Simulation summary

hexagonal LaGa2 (0001)/full-Heusler Co2MnSn (111)
functional: r2SCAN+rVV10
work of separation W_sep: 4.81 J/m^2
shortest nearest-neighbor distance across the interface: 2.39 Å
ΔΦ (LaGa2 relative to Co2MnSn): 0.27 eV

Cmcm ZrGe2(021) on P63/mmc PtSb(10-10)
functional: r2SCAN+rVV10
work of separation W_sep: 1.10 J/m^2
shortest nearest-neighbor distance across the interface: 2.67 Å
ΔΦ (ZrGe2 relative to PtSb): 0.01 eV

Pm-3m Mg3NF3(100) on Fm-3m NiO(100)
functional: r2SCAN+rVV10
work of separation W_sep: 2.37 J/m^2
shortest nearest-neighbor distance across the interface: 2.12 Å
interface dipole Δ: 0.02 eV

body-centered cubic Ta (110)/orthorhombic PtGe2 (010)
functional: r2SCAN+rVV10
work of separation W_sep: 3.53 J/m^2
shortest nearest-neighbor distance across the interface: 2.57 Å
ΔΦ (Ta relative to PtGe2): 0.34 eV

rhombohedral Ba2NF (10-14)/orthorhombic Nd2S3 (100)
functional: r2SCAN+rVV10
work of separation W_sep: 1.12 J/m^2
shortest nearest-neighbor distance across the interface: 2.23 Å
interface dipole Δ: -2.65 eV

cubic YMg (110)/orthorhombic GdAlO3 (001)
functional: r2SCAN+rVV10
remark: this method failed a lab check: work of separation
work of separation W_sep: 2.47 J/m^2

monoclinic Ta2Se3 (10-1)/rhombohedral GeTe (11-20)
functional: r2SCAN+rVV10
remark: this method failed a lab check: work of separation
work of separation W_sep: 0.36 J/m^2

monoclinic MgMoO4 (110)/cubic InP (110)
functional: r2SCAN+rVV10
work of separation W_sep: 0.35 J/m^2
shortest nearest-neighbor distance across the interface: 2.31 Å
interface dipole Δ: -0.44 eV

cubic ScN (100)/tetragonal NiF2 (110)
functional: r2SCAN+rVV10
work of separation W_sep: 0.85 J/m^2
shortest nearest-neighbor distance across the interface: 2.18 Å
interface dipole Δ: -1.43 eV

CuPd (110) coating on CrB-structured VB (111)
functional: r2SCAN+rVV10
work of separation W_sep: 4.10 J/m^2
interfacial work of adhesion (bounded above by 2γ of the metal): 3.90 J/m^2
θc: 0 degrees
vertical distance across the interface: 1.74 Å

cubic PbS (110)/tetragonal MnF2 (100)
functional: r2SCAN+rVV10
work of separation W_sep: 0.48 J/m^2
shortest nearest-neighbor distance across the interface: 2.42 Å
interface dipole Δ: -1.41 eV

rhombohedral Ga7Te10 (01-12)/cubic GeTe (110)
functional: r2SCAN+rVV10
work of separation W_sep: 0.51 J/m^2
shortest nearest-neighbor distance across the interface: 2.54 Å
interface dipole Δ: 0.37 eV